GGA-PBEsol gives neutral V_{Zn} (site 2 of 5) in monoclinic ordered ZnS0.4Te0.6 (Cm, monoclinic) (30-atom cell) (remark: doubtful) a total spin magnetic moment of the cell of 0.246 Bohr magnetons and a highest spin moment of any atom of 0.031 Bohr magnetons.

optB86b-vdW predicts that P_{Se} in hexagonal MoSSe (P-6m2, hexagonal) (1 in 8) (remark: doubtful) has a total spin magnetic moment of the cell of 0.001 Bohr magnetons and a highest spin moment of any atom of 0.000 Bohr magnetons.

revPBE predicts that a neutral Mn vacancy in MnSe (R-3m) (28-atom cell) (remark: doubtful: the moment doesn't fit the electron count, so bands are partly filled on this k-mesh) has a total spin magnetic moment of the cell of 3.86 Bohr magnetons and a highest spin moment of any atom of 4.170 Bohr magnetons.

GGA-PBEsol predicts that Br_{S} (site 1 of 2) in orthorhombic HLiS (Pmc21, orthorhombic) (1 in 8) has a total spin magnetic moment of the cell of 1 Bohr magnetons and a highest spin moment of any atom of 0.208 Bohr magnetons.